DFT results

Calculations on Cs₄Li₄PoTe₃ (space group I4mm) with r2SCAN yield a calculated smallest direct gap of 2.690 eV.

With AM05, we obtain for Ta2NbV3AsP5 (space group Cm) (remark: doubtful: it includes the strain energy of another functional's geometry) an energy of formation of -0.9 eV/atom.

With PBEsol, we obtain for CoGeMnZr (space group F4̄3m) (+1.5% (001) biaxial strain) a volume of 14 Å³/atom.

With HSE06, we obtain for AuAlS2 (space group P2/c) (+0.75% uniaxial strain along [001]) a lattice constant a of 6.955 Å, a lattice constant b of 3.542 Å, a lattice constant c of 6.197 Å, a density of 6.325 g/cm³, a mean distance to the nearest neighbour of 2.345 Å and a shortest distance from S to its first shell of neighbours of 2.335 Å.

With r2SCAN, we obtain for Ca₆O₂Se₃ (space group C2/m) (-1% (001) biaxial strain) a calculated band gap of 0.2 eV.

With r2SCAN, we obtain for C₂Hf₃N₂Ti (space group P4/mmm) a volume of 12 Å³/atom.

Calculations on AuMgSr₂ (space group R3m) with r2SCAN yield a phonon-limited resistivity at 300 K of 22 μΩ cm.

With PBEsol, we obtain for Al₄GaPSb₄ (space group R3m) a lowest optical phonon at the zone centre (negative if imaginary) of 35.67 cm⁻¹.